Calculated properties

## MnCoGe in Pnma
r2SCAN results
volume: 13.0 Å^3/atom

## Mg3GeS4 in R3m
HSE06 results
volume: 18.2 Å^3/atom